Calculated properties

Formula, Symmetry, System, Theory, Remark, Result
ordered Hf0.5Zr0.5O2, Pc, "vacancy-gallium pair (Vac(O)–Ga(Hf)), polar orthorhombic phase, Hf and Zr in alternate (001) planes, charge +2, spin 1/2, on the O site with 2 Hf and 1 Zr at a mean 2.11 Å, about C1 symmetry, nucleus: O with 1 Ga at 2.01 Å, 1 Zr at 2.32 Å and 1 Hf at 2.41 Å, with the most spin", DD-PBE0 on HSE06 geometries, -, isotropic hyperfine interaction with the oxygen-17 nucleus -49.1 MHz; anisotropic ¹⁷O hyperfine coupling constant b (A∥ = a + 2b) -126 MHz; ¹⁷O quadrupole coupling constant -13.2 MHz; Voronoi spin population of the atom 0.843 electrons
monoclinic HfO2, P21/c, "titanium-sulfur pair (Ti(Hf)–S(O)), charge -1, spin 1/2, on the O site with 3 Hf at a mean 2.08 Å, about C1 symmetry, nucleus: O with 1 Ti at 2.12 Å and 3 Hf at 2.14 to 2.25 Å, 2.12 Å from the atom with the most spin", DD-PBE0 on HSE06 geometries, -, isotropic hyperfine interaction with the oxygen-17 nucleus 1.52 MHz; anisotropic ¹⁷O hyperfine coupling constant b (A∥ = a + 2b) -2.14 MHz; ¹⁷O quadrupole coupling constant -0.79 MHz; Voronoi spin population of the atom 0.018 electrons
alpha-Al2O3, -, "oxygen-yttrium pair (O(i)–Y(Al)), charge +2, spin 1, about C1 symmetry, nucleus: O with 4 Al at 1.87 to 1.99 Å, 2.48 Å from the atom with the most spin", PBEsol on HSE06 geometries, -, isotropic hyperfine interaction with the oxygen-17 nucleus -2.89 MHz; anisotropic ¹⁷O hyperfine coupling constant b (A∥ = a + 2b) -7.68 MHz; ¹⁷O quadrupole coupling constant 1.12 MHz; Voronoi spin population of the atom 0.094 electrons
monoclinic ZrO2, P21/c, "nitrogen-calcium pair (N(O)–Ca(Zr)), charge +2, spin 1/2, on the O site with 3 Zr at a mean 2.09 Å, about C1 symmetry, nucleus: O with 1 N at 1.33 Å, 2 Zr at 2.22 to 2.49 Å and 1 Ca at 2.30 Å, 1.33 Å from the atom with the most spin", r2SCAN on HSE06 geometries, in a test radical the isotropic part was over 25% off the all-electron value, isotropic hyperfine interaction with the oxygen-17 nucleus -28.6 MHz; anisotropic ¹⁷O hyperfine coupling constant b (A∥ = a + 2b) -32.3 MHz
beta-Ga2O3, C2/m, "Ca on Ga's site next to Cl on O's site, charge +2, spin 1, on the Ga site with 4 O at a mean 1.84 Å and the O site with 3 Ga at a mean 1.91 Å, about C1 symmetry, nucleus: O with 3 Ga at 1.89 to 2.04 Å, 5.38 Å from the atom with the most spin", DD-PBE0 on HSE06 geometries, -, isotropic hyperfine interaction with the oxygen-17 nucleus -27.1 MHz; anisotropic ¹⁷O hyperfine coupling constant b (A∥ = a + 2b) -44.8 MHz; ¹⁷O quadrupole coupling constant -6.30 MHz; Voronoi spin population of the atom 0.553 electrons